{"formula": "SiMe3(OEt) adsorbed on hydroxylated monoclinic ZrO2(-111), with 4.5 bridging OH per nm²", "case": "undissociated, 0.75 molecules/nm²", "xc": "r2SCAN+rVV10", "remark": "a bond of the surface opens", "shortest bond from adsorbate O to surface Zr [Å]": 2.50, "shortest O-H···O hydrogen bond length, from surface H to acceptor O [Å]": 2.04, "maximum change in Si–O bond length upon adsorption [Å]": 0.057, "maximum change in C–O bond length upon adsorption [Å]": 0.039}